Relaxed structures from a DFT study of a Ga vacancy near the interface of HfO2 on GaN(0001)

They can include metastable forms and reference structures, such as a clean host or a free molecule. Learned potentials proposed many of the starting structures, and made any amorphous part.

A periodic cell (Ga74H4Hf36N75O73, charge -1, net moment 2 μB), relaxed in r2SCAN:
262
Lattice="11.4785 0 0 -0.4415 11.47 0 0.3635 -0.1144 23.3649" pbc="T T T"
N 6.707 0.411 0.082
N 8.93 2.59 0.067
N 5.771 3.354 0.074
N 2.556 3.967 0.093
N 10.962 4.721 0.138
N 4.888 6.364 0.091
N 1.823 7.022 0.117
N 10.238 7.869 0.088
N 0.984 10.246 0.106
N 0.552 1.576 0.171
N 6.988 8.628 0.198
N 4.156 9.338 0.199
N 7.998 5.628 0.26
N 9.314 10.918 0.323
N 3.654 0.969 0.35
Ga 4.361 4.552 0.703
Ga 0.543 8.424 0.691
Ga 8.803 9.07 0.716
Ga 8.469 0.836 0.784
Ga 10.716 2.902 0.801
Ga 7.535 3.778 0.775
Ga 1.25 5.256 0.778
Ga 9.822 6.106 0.817
Ga 5.828 10.069 0.834
Ga 2.786 10.585 0.753
Ga 5.378 1.61 0.871
Ga 2.229 2.195 0.877
Ga 6.617 6.851 0.93
Ga 3.549 7.594 0.862
Ga -0.351 11.375 0.979
N 7.56 3.804 2.749
N 4.429 4.559 2.701
N 1.341 5.305 2.741
N 0.496 8.382 2.693
N 8.863 9.125 2.718
N 2.714 10.657 2.745
N 8.452 0.751 2.752
N 5.361 1.526 2.802
N 2.251 2.245 2.816
N 10.661 2.991 2.775
N 9.758 6.091 2.768
N 6.649 6.844 2.836
N 3.563 7.607 2.794
N 5.811 9.963 2.79
N -0.393 11.405 2.877
Ga 6.695 0.259 3.429
Ga 3.588 0.967 3.405
Ga 8.888 2.525 3.409
Ga 5.779 3.323 3.391
Ga 2.679 4.047 3.393
Ga 11.068 4.791 3.402
Ga 8.003 5.577 3.427
Ga 4.871 6.318 3.411
Ga 1.78 7.091 3.379
Ga 10.205 7.883 3.374
Ga 7.113 8.652 3.411
Ga 4.04 9.407 3.39
Ga 0.967 10.129 3.415
Ga 9.293 10.899 3.412
Ga 0.488 1.738 3.46
N 5.784 3.296 5.346
N 2.688 4.053 5.345
N 1.79 7.097 5.341
N 10.191 7.868 5.338
N 4.023 9.394 5.344
N 6.683 0.222 5.372
N 3.58 0.976 5.357
N 0.479 1.749 5.401
N 8.883 2.513 5.372
N 11.068 4.808 5.358
N 7.988 5.579 5.379
N 4.888 6.333 5.353
N 7.107 8.632 5.37
N 0.936 10.146 5.365
N 9.308 10.909 5.367
Ga 8.445 0.722 6.016
Ga 5.351 1.497 5.97
Ga 2.257 2.265 5.99
Ga 10.645 3.038 6.039
Ga 7.553 3.789 5.996
Ga 4.449 4.559 5.992
Ga 1.358 5.327 6.027
Ga 9.761 6.091 6.011
Ga 6.646 6.852 6.012
Ga 3.548 7.608 5.972
Ga 0.48 8.357 6.001
Ga 8.873 9.13 6.026
Ga 5.779 9.902 6.004
Ga 2.7 10.658 5.997
Ga 11.08 11.42 6.002
N 5.362 1.476 7.911
N 2.266 2.253 7.934
N 7.556 3.776 7.948
N 4.466 4.548 7.936
N 1.332 5.208 7.924
N 3.729 7.657 7.88
N 0.317 8.493 7.905
N 2.69 10.664 7.949
N 11.514 -0.026 7.956
N 8.443 0.704 7.969
N 10.64 3.036 8.008
N 9.742 6.083 7.975
N 6.641 6.849 7.975
N 8.854 9.137 7.985
N 5.768 9.9 7.955
Ga 3.597 0.986 8.544
Ga 5.776 3.255 8.542
Ga 6.667 0.201 8.59
Ga 0.512 1.749 8.595
Ga 8.871 2.488 8.582
Ga 2.697 4.061 8.564
Ga 11.095 4.861 8.65
Ga 7.974 5.571 8.584
Ga 4.859 6.314 8.627
Ga 7.085 8.642 8.636
Ga 3.998 9.401 8.625
Ga 0.927 10.17 8.596
Ga 9.332 10.908 8.645
Ga 10.158 7.846 8.672
N 6.67 0.182 10.535
N 3.62 0.979 10.468
N 5.776 3.239 10.469
N 2.736 4.021 10.504
N 7.938 5.569 10.53
N 0.899 10.173 10.523
N 0.539 1.747 10.569
N 8.865 2.463 10.552
N 4.818 6.345 10.59
N 10.134 7.865 10.62
N 7.072 8.662 10.586
N 3.982 9.381 10.575
N 9.348 10.916 10.611
N 11.069 4.836 10.658
Ga 7.517 3.763 11.044
Ga 2.347 2.244 11.128
Ga 10.646 3.012 11.07
Ga 6.624 6.877 11.141
Ga 2.668 10.694 11.104
Ga 8.414 0.654 11.17
Ga 5.369 1.473 11.172
Ga 4.49 4.512 11.162
Ga 1.433 5.24 11.201
Ga 0.399 8.442 11.203
Ga 11.549 -0.032 11.275
Ga 9.668 6.096 11.3
N 1.686 7.083 11.312
Ga 3.495 7.637 11.268
Ga 5.733 9.921 11.281
Ga 8.831 9.143 11.352
O 10.6 2.817 12.93
O 7.511 3.653 12.906
H 8.798 9.241 12.901
O 2.498 10.994 12.887
O 5.371 1.26 12.975
O 2.516 2.308 13.017
O 4.84 4.234 12.979
O 2.104 5.113 13.039
O 6.418 6.892 12.984
O 0.312 0.112 13.138
O 8.311 0.624 13.092
O 9.184 6.212 13.068
O 0.492 8.716 13.095
O 5.666 9.938 13.14
O 3.45 7.951 13.193
Hf 1.566 7.051 13.727
Hf 8.823 2.48 13.903
Hf 0.718 1.95 13.981
Hf 6.508 5.103 14.085
Hf 3.9 0.824 14.168
Hf 5.188 8.035 14.226
Hf 3.416 4.389 14.416
Hf 1.219 10.184 14.364
O 11.442 6.001 14.63
O 4.755 6.051 14.65
Hf 6.875 11.109 14.617
O 8.897 4.14 15.038
Hf 9.445 6.225 14.997
O 6.853 9.043 14.988
O 1.859 0.823 15.18
O 1.506 3.404 15.238
O 3.083 10.48 15.204
O 10.45 1.892 15.38
O 2.413 5.974 15.391
O 7.74 1.73 15.508
O 3.999 2.52 15.475
O 1.452 8.286 15.451
O 5.575 0.4 15.553
O 7.438 6.352 15.577
O 6.018 4.112 15.77
O 11.31 10.193 15.813
O 8.55 10.775 15.882
O 4.323 8.415 16.143
O 9.699 7.971 16.219
Hf 0.705 4.992 16.278
Hf 10.716 0.221 16.676
Hf 6.003 2.243 16.686
Hf 7.857 8.894 16.67
O 9.981 5.285 16.821
Hf 9.366 3.179 16.893
Hf 4.201 10.424 16.867
Hf 2.518 2.248 17.034
Hf 2.972 7.177 16.959
Hf 0.007 8.618 17.148
O 6.248 10.191 17.155
O 2.458 4.393 17.318
O 4.666 5.901 17.303
Hf 6.688 5.494 17.408
O 0.702 6.615 17.508
O 0.839 1.248 17.56
O 7.536 3.477 17.576
O 11.391 3.679 17.629
O 3.543 0.543 17.725
O 2.058 8.941 17.845
O 6.922 7.536 17.91
O 9.8 1.48 18.043
O 4.428 2.858 18.108
O 10.646 10.231 18.197
O 6.118 0.945 18.348
O 8.216 9.613 18.677
Hf 3.829 4.776 18.774
Hf 10.416 5.635 18.833
O 8.434 5.812 18.791
O 4.431 9.875 18.867
O 3.053 6.754 19.045
O 10.398 7.667 19.124
Hf 11.52 2.302 19.189
O 5.87 4.884 19.245
Hf 6.392 10.597 19.173
O 2.12 2.79 19.31
Hf 4.338 1.175 19.611
O 10.056 3.749 19.637
Hf 7.952 7.603 19.701
Hf 2.855 8.949 19.697
Hf 9.656 10.515 19.953
O 11.416 0.599 20.311
O 8.367 0.21 20.441
O 6.456 8.94 20.434
O 2.346 10.727 20.372
O 5.545 2.539 20.69
O 1.323 5.159 20.724
O 5.718 0.092 20.75
O 1.342 7.931 20.829
O 3.881 4.737 20.937
O 9.04 8.781 21.012
Hf 6.143 4.445 21.15
O 10.045 5.926 21.067
O 4.003 7.934 21.106
O 6.91 6.48 21.163
O 11.165 9.892 21.246
O 2.946 1.515 21.31
O 11.669 2.885 21.289
O 7.922 3.457 21.27
Hf 10.833 7.854 21.29
Hf 2.135 3.376 21.399
Hf 2.616 6.466 21.399
Hf 7.09 1.374 21.511
Hf 1.44 -0.033 21.616
Hf 9.978 3.956 21.663
Hf 5.786 8.032 22.036
H 8.257 5.751 22.634
H 3.982 0.961 22.697
H 9.779 10.806 22.676

A periodic cell (Ga74H4Hf36N75O73, charge -3), relaxed in r2SCAN:
262
Lattice="11.4785 0 0 -0.4415 11.47 0 0.3635 -0.1144 23.3649" pbc="T T T"
N 6.713 0.404 0.076
N 8.932 2.58 0.053
N 5.78 3.339 0.059
N 2.555 3.967 0.1
N 4.888 6.356 0.084
N 1.834 7.013 0.147
N 10.253 7.864 0.104
N 0.986 10.226 0.115
N 0.563 1.564 0.152
N 10.979 4.715 0.15
N 6.995 8.617 0.187
N 4.159 9.318 0.194
N 3.659 0.953 0.335
N 8.005 5.616 0.251
N 9.317 10.912 0.312
Ga 4.373 4.542 0.717
Ga 0.56 8.405 0.745
Ga 8.804 9.065 0.719
Ga 8.47 0.825 0.788
Ga 10.722 2.889 0.792
Ga 7.538 3.768 0.779
Ga 1.264 5.258 0.83
Ga 9.825 6.096 0.82
Ga 5.829 10.057 0.844
Ga 2.794 10.567 0.767
Ga 5.381 1.596 0.875
Ga 2.239 2.18 0.873
Ga 6.621 6.84 0.938
Ga 3.557 7.582 0.919
Ga -0.348 11.364 0.974
N 8.455 0.743 2.746
N 7.563 3.794 2.744
N 4.439 4.55 2.69
N 0.522 8.355 2.748
N 8.87 9.123 2.706
N 2.72 10.644 2.732
N 5.365 1.513 2.797
N 2.255 2.227 2.802
N 10.663 2.975 2.759
N 1.356 5.318 2.795
N 9.758 6.08 2.761
N 6.657 6.84 2.824
N 3.569 7.597 2.832
N 5.819 9.953 2.774
N -0.393 11.4 2.865
Ga 6.695 0.238 3.439
Ga 3.595 0.943 3.415
Ga 8.887 2.514 3.409
Ga 5.778 3.313 3.404
Ga 2.701 4.028 3.381
Ga 11.064 4.778 3.387
Ga 7.996 5.573 3.436
Ga 10.203 7.872 3.366
Ga 7.111 8.644 3.409
Ga 0.979 10.131 3.408
Ga 9.296 10.892 3.412
Ga 0.494 1.73 3.454
Ga 4.876 6.32 3.502
Ga 4.045 9.39 3.48
Ga 1.841 7.1 3.564
N 5.795 3.238 5.348
N 2.699 4.01 5.326
N 11.023 4.747 5.335
N 10.121 7.87 5.319
N 4.052 9.499 5.338
N 0.926 10.17 5.349
N 6.714 0.213 5.372
N 3.571 0.981 5.357
N 0.48 1.743 5.395
N 8.88 2.496 5.368
N 8.021 5.56 5.376
N 4.982 6.226 5.352
N 7.106 8.625 5.356
N 9.314 10.906 5.365
N 1.646 7.048 5.525
Ga 1.316 5.206 5.914
Ga 0.375 8.421 5.927
Ga 8.446 0.713 6.012
Ga 5.357 1.456 5.96
Ga 2.269 2.242 5.983
Ga 10.626 3.002 6.031
Ga 7.546 3.784 5.981
Ga 4.47 4.564 5.965
Ga 9.767 6.079 5.993
Ga 6.618 6.838 5.977
Ga 8.835 9.133 6.019
Ga 5.747 9.869 5.98
Ga 2.729 10.617 5.977
Ga 11.082 11.423 5.997
Ga 1.955 7.14 7.655
N 5.379 1.457 7.911
N 2.276 2.253 7.935
N 7.579 3.774 7.945
N 4.484 4.521 7.92
N 1.388 5.284 7.898
N 0.474 8.388 7.901
N 5.815 9.889 7.945
N 2.702 10.663 7.939
N 11.539 -0.039 7.955
N 8.472 0.705 7.971
N 10.673 3.035 8.007
N 9.789 6.083 7.963
N 6.69 6.853 7.952
N 8.896 9.13 7.981
Ga 3.61 0.975 8.539
Ga 5.797 3.239 8.53
Ga 2.724 4.047 8.545
N 3.526 7.585 8.526
Ga 6.692 0.187 8.581
Ga 0.532 1.73 8.593
Ga 8.894 2.49 8.577
Ga 11.129 4.854 8.627
Ga 8.009 5.578 8.566
Ga 4.938 6.291 8.552
Ga 10.231 7.858 8.633
Ga 7.123 8.633 8.626
Ga 4.052 9.428 8.568
Ga 0.947 10.139 8.568
Ga 9.356 10.902 8.636
N 6.706 0.176 10.532
N 3.641 0.98 10.471
N 5.809 3.216 10.466
N 2.758 4.024 10.494
N 7.983 5.568 10.52
N 0.932 10.164 10.513
N 0.566 1.742 10.57
N 8.895 2.466 10.553
N 11.11 4.836 10.643
N 4.922 6.271 10.552
Ga 3.459 7.574 10.603
N 10.181 7.867 10.596
N 7.11 8.654 10.584
N 4.037 9.431 10.57
N 9.38 10.914 10.605
Ga 7.543 3.769 11.033
Ga 2.374 2.245 11.126
Ga 10.677 3.013 11.061
Ga 4.529 4.498 11.149
Ga 6.652 6.872 11.143
Ga 2.706 10.681 11.108
Ga 8.444 0.652 11.157
Ga 5.398 1.456 11.168
Ga 1.463 5.239 11.214
Ga 0.437 8.441 11.208
Ga 11.583 -0.043 11.265
Ga 9.703 6.103 11.278
N 1.759 7.092 11.288
Ga 8.867 9.136 11.336
Ga 5.763 9.909 11.273
O 10.622 2.822 12.923
O 7.523 3.68 12.904
H 8.837 9.237 12.887
O 2.506 11.015 12.892
O 5.394 1.253 12.981
O 2.532 2.323 13.022
O 4.838 4.219 12.982
O 2.098 5.115 13.042
O 9.219 6.233 13.05
O 6.415 6.913 12.989
O 0.334 0.103 13.131
O 8.338 0.629 13.082
O 0.486 8.7 13.097
O 5.709 9.959 13.135
O 3.333 8.117 13.441
Hf 1.646 7.082 13.703
Hf 8.836 2.492 13.883
Hf 0.73 1.935 13.978
Hf 6.488 5.129 14.074
Hf 3.916 0.826 14.173
Hf 5.133 8.059 14.207
Hf 3.406 4.379 14.41
Hf 1.258 10.159 14.361
O 4.735 6.061 14.627
Hf 6.878 11.109 14.588
O 11.449 6.009 14.655
O 8.956 4.14 15.023
Hf 9.466 6.23 14.982
O 6.813 9.058 15.019
O 1.88 0.822 15.179
O 1.511 3.398 15.238
O 3.106 10.496 15.226
O 10.463 1.875 15.363
O 2.413 5.966 15.4
O 7.756 1.756 15.497
O 4.01 2.518 15.483
O 1.424 8.28 15.498
O 5.602 0.404 15.561
O 7.448 6.338 15.572
O 6.023 4.119 15.763
O 11.322 10.205 15.793
O 8.546 10.775 15.875
O 9.693 7.978 16.216
O 4.334 8.429 16.194
Hf 0.704 4.997 16.274
Hf 10.717 0.216 16.668
Hf 6.016 2.253 16.683
Hf 7.849 8.902 16.673
O 9.96 5.291 16.836
Hf 9.372 3.179 16.874
Hf 4.226 10.435 16.889
Hf 2.519 2.247 17.037
Hf 2.972 7.189 16.952
Hf 0.01 8.615 17.13
O 6.26 10.192 17.199
O 2.459 4.384 17.321
O 4.673 5.895 17.293
Hf 6.694 5.5 17.405
O 0.675 6.6 17.533
O 0.841 1.241 17.556
O 7.544 3.485 17.571
O 11.382 3.66 17.601
O 3.545 0.546 17.741
O 6.929 7.537 17.913
O 2.04 8.935 17.871
O 9.799 1.48 18.033
O 4.431 2.86 18.115
O 10.643 10.231 18.184
O 6.125 0.946 18.346
O 8.221 9.61 18.694
Hf 3.829 4.786 18.774
Hf 10.411 5.649 18.828
O 8.428 5.815 18.81
O 4.428 9.888 18.892
O 3.055 6.753 19.026
O 10.379 7.674 19.143
Hf 11.521 2.302 19.183
O 5.87 4.891 19.247
Hf 6.401 10.596 19.204
O 2.097 2.807 19.309
Hf 4.361 1.182 19.613
O 10.074 3.763 19.636
Hf 7.96 7.609 19.714
Hf 2.859 8.927 19.708
Hf 9.669 10.51 19.952
O 11.431 0.594 20.303
O 6.456 8.934 20.449
O 2.36 10.696 20.412
O 8.383 0.215 20.452
O 5.564 2.545 20.685
O 5.735 0.105 20.763
O 1.338 5.16 20.76
O 3.889 4.731 20.94
O 1.354 7.909 20.854
O 9.048 8.787 21.031
O 10.054 5.929 21.08
O 4.013 7.902 21.098
Hf 6.143 4.456 21.154
O 6.92 6.476 21.169
O 11.18 9.887 21.237
O 2.953 1.517 21.287
O 11.661 2.879 21.289
O 7.931 3.47 21.263
Hf 10.843 7.852 21.311
Hf 2.126 3.372 21.414
Hf 7.108 1.392 21.527
Hf 2.631 6.455 21.455
Hf 1.45 -0.044 21.626
Hf 9.982 3.962 21.667
Hf 5.784 8.023 22.061
H 8.256 5.743 22.627
H 3.998 0.94 22.682
H 9.773 10.801 22.665

A periodic cell (Ga74H4Hf36N75O73, charge -3), relaxed in r2SCAN:
262
Lattice="11.4785 0 0 -0.4415 11.47 0 0.3635 -0.1144 23.3649" pbc="T T T"
N 6.723 0.404 0.072
N 0.577 1.569 0.143
N 8.944 2.584 0.052
N 5.787 3.345 0.062
N 2.567 3.966 0.112
N 10.989 4.713 0.141
N 4.897 6.362 0.102
N 1.84 7.014 0.148
N 10.26 7.865 0.09
N 0.996 10.229 0.097
N 8.018 5.617 0.247
N 7.008 8.62 0.185
N 4.17 9.317 0.204
N 3.668 0.956 0.334
N 9.329 10.914 0.304
Ga 4.38 4.543 0.713
Ga 8.824 9.067 0.736
Ga 8.486 0.826 0.785
Ga 10.735 2.891 0.801
Ga 7.551 3.77 0.781
Ga 1.269 5.258 0.835
Ga 9.842 6.101 0.828
Ga 0.558 8.412 0.756
Ga 5.846 10.058 0.843
Ga 2.794 10.571 0.767
Ga 5.39 1.597 0.871
Ga 2.246 2.176 0.885
Ga 6.645 6.847 0.935
Ga 3.554 7.583 0.921
Ga -0.334 11.365 0.976
N 8.465 0.743 2.744
N 7.578 3.794 2.744
N 4.453 4.544 2.698
N 0.517 8.367 2.731
N 8.882 9.121 2.705
N 2.73 10.64 2.731
N 5.376 1.514 2.795
N 2.265 2.22 2.81
N 10.678 2.971 2.763
N 1.364 5.313 2.795
N 9.78 6.077 2.755
N 6.678 6.838 2.831
N 3.564 7.592 2.846
N 5.835 9.954 2.784
N -0.385 11.394 2.855
Ga 6.713 0.248 3.433
Ga 3.601 0.936 3.42
Ga 8.905 2.511 3.412
Ga 5.802 3.306 3.396
Ga 2.702 4.021 3.388
Ga 11.073 4.777 3.399
Ga 8.037 5.572 3.442
Ga 4.903 6.305 3.414
Ga 7.147 8.648 3.432
Ga 4.056 9.407 3.397
Ga 9.314 10.885 3.418
Ga 0.499 1.709 3.475
Ga 10.226 7.877 3.459
Ga 0.971 10.112 3.5
Ga 1.764 7.117 3.565
N 5.811 3.276 5.345
N 2.743 3.957 5.331
N 11.069 4.771 5.347
N 4.985 6.292 5.344
N 10.09 7.824 5.318
N 4.062 9.398 5.338
N 6.707 0.22 5.372
N 3.635 0.956 5.361
N 0.478 1.752 5.406
N 8.891 2.494 5.372
N 8.019 5.536 5.384
N 7.11 8.64 5.378
N 0.988 10.261 5.351
N 9.319 10.905 5.364
N 1.928 6.971 5.509
Ga 1.38 5.191 5.92
Ga 3.686 7.6 5.915
Ga 8.471 0.701 6.018
Ga 5.374 1.486 5.972
Ga 2.275 2.19 5.978
Ga 10.648 3.016 6.034
Ga 7.572 3.775 5.997
Ga 4.477 4.54 5.978
Ga 9.809 6.127 5.998
Ga 6.722 6.845 6.003
Ga 8.939 9.099 6.016
Ga 5.802 9.904 6.007
Ga 2.681 10.621 5.992
Ga 11.119 11.363 5.991
Ga 1.674 7.209 7.69
N 5.369 1.479 7.916
N 2.264 2.251 7.934
N 4.464 4.557 7.927
N 1.345 5.288 7.902
N 3.576 7.624 7.888
N 11.512 -0.032 7.96
N 8.449 0.702 7.978
N 10.65 3.034 8.013
N 7.56 3.772 7.954
N 9.748 6.079 7.979
N 6.644 6.855 7.975
N 8.864 9.14 7.991
N 5.769 9.897 7.963
N 2.7 10.659 7.955
Ga 3.6 0.974 8.536
Ga 5.777 3.26 8.535
Ga 2.693 4.057 8.532
N 0.489 8.332 8.501
Ga 6.669 0.196 8.589
Ga 0.51 1.728 8.59
Ga 8.877 2.485 8.581
Ga 11.085 4.853 8.63
Ga 7.979 5.577 8.574
Ga 4.844 6.352 8.583
Ga 7.103 8.649 8.628
Ga 3.996 9.374 8.594
Ga 0.917 10.158 8.571
Ga 9.343 10.899 8.646
Ga 10.159 7.857 8.665
N 6.669 0.188 10.542
N 3.63 0.992 10.468
N 5.775 3.243 10.466
N 2.733 4.025 10.48
N 7.93 5.567 10.53
N 0.907 10.244 10.538
N 0.536 1.761 10.578
N 8.864 2.467 10.559
N 4.818 6.355 10.566
N 7.068 8.67 10.591
N 3.98 9.383 10.567
N 9.349 10.919 10.626
N 11.065 4.844 10.653
N 10.082 7.862 10.66
Ga 7.515 3.766 11.039
Ga 0.433 8.422 10.958
Ga 2.348 2.249 11.113
Ga 10.646 3.022 11.066
Ga 4.489 4.524 11.131
Ga 6.62 6.884 11.12
Ga 2.668 10.705 11.092
Ga 8.416 0.654 11.164
Ga 5.37 1.48 11.174
Ga 1.428 5.233 11.189
Ga 11.55 -0.027 11.282
Ga 9.653 6.106 11.305
N 1.699 7.072 11.306
Ga 3.502 7.641 11.254
Ga 5.728 9.921 11.27
Ga 8.828 9.146 11.38
O 10.599 2.83 12.936
O 7.5 3.647 12.909
H 8.739 9.287 12.929
O 2.514 11.014 12.887
O 5.376 1.274 12.985
O 2.521 2.326 13.012
O 4.833 4.258 12.96
O 2.082 5.109 13.026
O 6.402 6.901 12.975
O 0.535 8.734 13.027
O 8.311 0.628 13.096
O 9.134 6.168 13.081
O 5.659 9.946 13.142
O 0.308 0.123 13.158
O 3.448 7.947 13.189
Hf 1.544 7.073 13.681
Hf 8.822 2.483 13.898
Hf 0.726 1.959 13.971
Hf 6.506 5.114 14.072
Hf 3.902 0.824 14.174
Hf 5.181 8.037 14.217
Hf 1.209 10.175 14.315
Hf 3.4 4.397 14.39
O 11.428 6.011 14.618
Hf 6.871 11.107 14.605
O 4.753 6.05 14.653
O 8.904 4.135 15.048
Hf 9.436 6.221 14.998
O 6.845 9.044 14.99
O 1.876 0.854 15.185
O 1.506 3.415 15.233
O 3.071 10.477 15.206
O 10.45 1.894 15.381
O 2.401 5.979 15.366
O 1.431 8.29 15.431
O 7.736 1.728 15.506
O 4.007 2.534 15.474
O 5.572 0.393 15.559
O 7.432 6.359 15.58
O 6.041 4.113 15.764
O 11.315 10.209 15.79
O 8.546 10.774 15.886
O 4.32 8.408 16.14
O 9.698 7.979 16.213
Hf 0.7 5.001 16.264
Hf 10.719 0.224 16.667
Hf 6.005 2.244 16.68
Hf 7.851 8.892 16.671
O 9.978 5.294 16.825
Hf 9.371 3.179 16.895
Hf 2.975 7.156 16.945
Hf 4.188 10.414 16.868
Hf 2.519 2.254 17.022
Hf 0.02 8.625 17.115
O 6.239 10.178 17.164
O 2.457 4.407 17.308
O 4.667 5.886 17.301
Hf 6.682 5.488 17.41
O 0.708 6.622 17.492
O 0.845 1.25 17.56
O 7.538 3.475 17.582
O 11.39 3.676 17.613
O 3.544 0.545 17.727
O 2.072 8.938 17.832
O 6.923 7.532 17.916
O 9.804 1.48 18.04
O 4.426 2.857 18.107
O 10.651 10.23 18.18
O 6.13 0.944 18.345
O 8.218 9.609 18.678
Hf 3.815 4.769 18.789
Hf 10.411 5.645 18.833
O 8.432 5.811 18.799
O 4.43 9.87 18.872
O 3.052 6.746 19.026
O 10.408 7.668 19.124
Hf 11.531 2.308 19.19
O 5.862 4.883 19.249
Hf 6.394 10.587 19.178
O 2.107 2.836 19.311
Hf 4.357 1.171 19.609
O 10.069 3.756 19.637
Hf 7.953 7.603 19.714
Hf 2.86 8.916 19.695
Hf 9.672 10.51 19.943
O 11.434 0.594 20.3
O 8.381 0.205 20.439
O 6.46 8.934 20.447
O 2.365 10.694 20.39
O 5.733 0.091 20.749
O 5.562 2.533 20.685
O 1.345 5.157 20.771
O 1.361 7.908 20.848
O 3.893 4.728 20.952
O 9.055 8.78 21.009
O 10.056 5.928 21.065
O 4.018 7.906 21.096
Hf 6.149 4.441 21.156
O 6.917 6.471 21.168
O 11.183 9.884 21.224
O 2.953 1.514 21.276
O 11.663 2.879 21.285
O 7.933 3.457 21.261
Hf 10.85 7.85 21.309
Hf 2.127 3.368 21.435
Hf 7.111 1.374 21.516
Hf 2.636 6.457 21.462
Hf 1.458 -0.052 21.623
Hf 9.989 3.958 21.675
Hf 5.788 8.025 22.063
H 8.268 5.743 22.623
H 4.001 0.945 22.681
H 9.78 10.798 22.657
